formula; symmetry; system; method; remark; result
Ag3 Au1 In2; P3m1; Hg dopant on an Ag site (site 4 of 6), 1 in every 24 substituted; r2SCAN+SOC; -; mean density of states in a window of roughly ±0.4 eV centred on EF 0.319 states/eV per atom
Al1 As1 Se1 Zn1; R3m; -; LAK; doubtful: it includes the strain energy of another functional's geometry; ΔEf -0.74 eV/atom
PrC3O6H3; R3m; neutral F interstitial, 26-atom cell; DFT-PBEsol; -; "net spin magnetic moment per cell 3 Bohr magnetons; largest local magnetic moment (spin contribution) 1.530 Bohr magnetons"
Au1 In2 Pd1; P-3m1; (10-10)-oriented surface, slab thickness = 14.5 Å; DFT-PBEsol; -; work function Φ 4.01 eV
Au3 Ti1 Zn2; P4/mmm; (110)-oriented surface, slab thickness = 4.3 Å; DFT (r2SCAN); -; theoretical bandgap 0.00 eV
Al2 C2 Hf3 Nb1; P3m1; -; r2SCAN+SOC; -; theoretical bandgap 0.00 eV
Cu1 Mn2 S4; I41/amd; Co dopant on a Mn site, 1 in every 8 substituted; hybrid DFT (HSE06); doubtful: the cells may differ in a second way, such as a distortion that only some of them made, so their differences needn't come from the stated change; substitution energy E_sub 0.43 eV
La3Rh2In3; P-62m; (10-10) surface, 6.6 Å film; r2SCAN+SOC; doubtful; mean density of states in a window of roughly ±0.2 eV centred on EF 0.717 states/eV per atom